formula, space group, case, theory, remark, result, measured
trigonal Ca3N2, P-3m1, +1.2% biaxial strain in the (10-10) plane, TPSSh, -, calculated minimum vertical band gap 2.455 eV; ΔE vs. the undeformed cell 0.563 meV per atom; half-trace of the in-plane stress tensor (compression negative) 0.567 GPa, "unstrained Ca3N2 (α, anti-bixbyite, Ia-3): band gap 1.55 eV"
triclinic BiInK2IBr5, P1, -, HSE06, -, maximum phonon frequency at Γ (simulation cell) 145.5 1/cm; mixing enthalpy with respect to R3 K2InBiBr6 and R3 K2InBiI6 0.933 meV per atom, -
BS, P-3m1, -, PET-MAD-S 1.6+D3(BJ) (machine-learned potential), -, V/N 13 Å³ per atom, -
monoclinic MnPbBr2I2, C2/m, -, rVV10, -, E_form -1.0 eV/atom, -
cubic V3Sb, Pm-3n, on the lattice of V3Ge, GAM, without LO-TO splitting, ω_max(Γ) 364 1/cm, -
trigonal Sn2Ag2LaSr, P-3m1, on the lattice of SrLaAg2Ge2, PBEsol, -, D(E) averaged from about 0.2 eV below to about 0.2 eV above EF 0.577 states/eV per atom; orientationally averaged unscreened plasma frequency 3.373 eV; ab-plane unscreened plasma frequency 3.360 eV; Drude ħω_p (c-axis component) 3.397 eV; direction-averaged resistivity scaling figure of merit (ρ0λ) 19.93 10⁻¹⁶ Ω m²; in-plane ρ0 × λ (⊥ c) 20.99 10⁻¹⁶ Ω m², -
PdAuZn, I4mm, -, r²SCAN+SOC, -, E_form -0.4 eV/atom, -
rhombohedral ZrTeHI, R3m, -, rVV10, -, C33 45.48 GPa; C44 9.96 GPa; ν_VRH 0.259, -
orthorhombic Ag2SiSTe2, Cmc2_1, -, PBEsol, -, V/N 26 Å³ per atom, -
cubic PbCaF6, Fm-3m, at 8 GPa, r2SCAN, without LO-TO splitting, ω_max(Γ) 675 1/cm, -
monoclinic BiVO5, C2/c, on the lattice of VSbO5, HISS, -, calculated bandgap 3.5 eV, -
InSn3, I4/mmm, -, AM05, -, ρ0λ along c 6.437 10⁻¹⁶ Ω m², -
tetragonal Ti4CuRh3, P4/mmm, -, rev-vdW-DF2, -, D(E) averaged from about 0.2 eV below to about 0.2 eV above EF 1.099 states/eV per atom, -
rhombohedral VCu3S3Te, R3m, -, optB88-vdW, -, V/N 21 Å³ per atom, -
monoclinic SnHfZn2Mg2O8, C2/m, -, HSE06, -, calculated bandgap 4.4 eV, -
orthorhombic Na3PS4, Pmn2_1, -, r²SCAN+D3(BJ)-ATM, -, "orientationally averaged electronic relative permittivity εr,∞ 3.152; static refractive index n(0) averaged over directions 1.775", -
monoclinic IBr, P2_1/c, at 3 GPa, rVV10, -, V/N 32 Å³ per atom, -
SrGaSb, P3m1, -, r2SCAN, -, hole conductivity effective mass (directional harmonic mean) 0.262 m0, -
monoclinic Cu2MgGeSe3Te, Cm, -, r2SCAN, -, hole conductivity effective mass (directional harmonic mean) 0.242 m0, -
orthorhombic Al2TaHf, Cmmm, -, LDA, -, E_form -0.3 eV/atom, -
Ba2TlInSb2, Cm, -, PBEsol, -, E_form -0.7 eV/atom, -
orthorhombic ScCa2C3, Immm, -, HSE06, -, D(E) averaged from about 0.2 eV below to about 0.2 eV above EF 0.236 states/eV per atom, -
orthorhombic Zn4CdTe5, Imm2, -, PBEsol, doubtful, static k value 12, -
rhombohedral SnY2CaO6, R3, +1.5% biaxial strain in the (10-10) plane, HSE06, -, length of lattice vector c 15.17 Å; ρ 5.097 g/cm³; mean nearest-neighbour (NN) spacing 2.139 Å; minimum distance from O to its nearest neighbors 2.067 Å; maximum first-shell bond length around oxygen 2.517 Å; out-of-plane strain ε⊥ for the (10-10) orientation -1.201 %, -
rhombohedral HfHgCl6, R-3, +1.5% uniaxial strain along [0001], PET-OMat-S (machine-learned potential), -, V/N 27 Å³ per atom, -
tetragonal AlGa2NP2, I-4m2, "+3% uniaxial strain along [001], other dimensions held", r²SCAN+rVV10, -, ΔE vs. the undeformed cell 7.950 meV per atom; axial stress under uniaxial loading (tensile positive) 5.006 GPa, -
tetragonal Ga6PtNiCo4, I4/mmm, at 10 GPa, LDA, -, D(E) averaged from about 0.4 eV below to about 0.4 eV above EF 0.432 states/eV per atom, -
rhombohedral Pb2GeSi7, R3m, -, PET-OMAD-S (machine-learned potential), -, bulk elastic modulus 65 GPa, -
trigonal RuInCsH6, P312, -, HSE06, -, bulk elastic modulus 40 GPa, -
monoclinic In2ScAlN4, P2/m, -, PET-OMAD-S (machine-learned potential), without LO-TO splitting, ω_max(Γ) 621 1/cm, -
trigonal Ac2NOCl, P3m1, -, PBEsol, -, calculated bandgap 1.7 eV, -
trigonal TlCaO6I, P312, on the lattice of BaTlO6I, HSE06+BSE, -, Eb (lowest direct exciton) 0.776 eV, -